Task: estimate the PBE+D3(BJ) result for ordered TlGaS0.75Se1.25 (space group P3m1) (+2% biaxial strain in the (0001) plane, other dimensions held).
Answer: strain energy 5.111 meV atom⁻¹ and average of the two in-plane principal stresses (tension taken as positive) 1.609 GPa

Task: estimate the GGA-PBEsol result for K2PbZnAs2 (space group P-6m2).
Answer: atomic volume 30.8 Å^3/atom

Experiment gives AgBr (phase not stated) at ambient pressure a smallest direct gap of 4.44 eV (4.2 K, exciton peak plus binding energy, optical absorption).
Task: estimate the HSE06@PBE result for bromargyrite (silver bromide) (at 6 GPa).
Answer: calculated direct gap Eg,dir 4.007 eV

When InSb (F-43m) is measured, the formation enthalpy is -7.44 kcal/mol, or -0.161 eV/atom (298 K).
Q: What does GGA-PBE give for indium antimonide (remark: doubtful: it includes the strain energy of another functional's geometry)?
A: The heat of formation is -0.13 eV atom⁻¹.